DFT results

At the SG4 level, BaGaSi (P-6m2) shows a basal-plane ρλ of 16.13 10⁻¹⁶ Ω m² and a ρ0λ along c of 44.45 10⁻¹⁶ Ω m².
According to rVV10, Sn2SSeTe2 (P3m1) ((0001) biaxial strain, ε = +1%) (remark: doubtful: it relaxed to a cell whose proportions differ from the given one's by over 8%) has a mean atomic volume of 28.7 Å³ per atom.
According to GGA-PBEsol, BeGa2Te3Se (P1) (remark: doubtful) has an εs of 12.8.
According to GGA-PBEsol, L12 Pt3In has a density of electronic states g(E) within roughly 0.2 eV on either side of the Fermi level of 0.755 states/eV per atom and an avg. Fermi velocity vF of 3.940 10⁵ m/s.
At the PBEsol+D3(BJ) level, B3As2Sb (I-4m2) (+2% biaxial strain in the (001) plane, other dimensions held) shows a calculated energy gap of 0.76 eV.
At the HSE06 hybrid DFT level, SrCuO2 (Cmcm) (at 2.5 GPa) shows a lowest ω_opt(Γ) (< 0 if imaginary) of 82.74 cm⁻¹.
According to GGA-PBEsol, NaCu3S2 (P-3m1) (remark: without LO-TO splitting) has a highest phonon wavenumber at q = 0 (without LO–TO splitting) of 439 cm⁻¹.
At the MACE-MPA-0 (machine-learned potential) level, TiRhCu (C2/c) (+1.5% biaxial strain in the (010) plane) (remark: without LO-TO splitting) shows a highest phonon wavenumber at q = 0 (without LO–TO splitting) of 248 cm⁻¹.
At the r2SCAN+D3(BJ) level, Hf2Zr2SeS4Te3 (Pm) shows a ΔHf of -1.51 eV atom⁻¹.
According to r2SCAN meta-GGA, Mg2V2O7 (C2/m) (-0.5% biaxial strain in the (100) plane) has a lowest ω_opt(Γ) (< 0 if imaginary) of 67.44 cm⁻¹, a direction-averaged optical dielectric constant of 4.047 and a n∞ (orientational average) of 2.012.
At the HSE06 hybrid DFT level, defect chalcopyrite MnGa2S4 ((001) biaxial strain, ε = +1.5%) shows a highest spin moment of any atom of 4.501 μB, a strain energy of 1.501 meV per atom and an average in-plane normal stress (+ tensile, − compressive) of 0.709 GPa.
According to AM05, Sr3Ga2As4 (C2/m) has a density of electronic states g(E) within roughly 0.2 eV on either side of the Fermi level of 0.097 states/eV per atom.